Mo(110), with half a layer of O in threefold hollows (2×1), surface Mo atom (bonded to O and 10 Mo, and to C of the adsorbate; 1.0 Å below the adsorbate-free surface's top heavy atom) beside reacted ZnEt2 (split into C2H5Zn (on Mo) and C2H5 (on Mo)), coverage 0.89 per nm² by r2SCAN+rVV10 (remark: other products may be lower) -> bond length d(Mo-O) 2.07 Å, length of the shortest molybdenum–molybdenum bond 2.57 Å, d$_{max}$(Mo–Mo) 3.26 Å, length of the Mo-C bond to the adsorbed species 2.26 Å
clean Cu(111), Mo atom (bonded to O and 4 Cl, and to Cu of the surface) of intact adsorbed MoOCl4, adsorbed at a surface density of 1.14 × 10¹⁴ per cm² by r2SCAN+rVV10 (remark: at best metastable, as a reacted form is lower) -> bond length d(Mo-O) 1.65 Å, minimum bond distance r$_{min}$(Mo–Cl) 2.41 Å, distance from Mo to its farthest bonded Cl neighbor 2.44 Å, r(Mo_ads–Cu_surf) 3.08 Å, height above the topmost non-hydrogen atom of the adsorbate-free surface 2.9 Å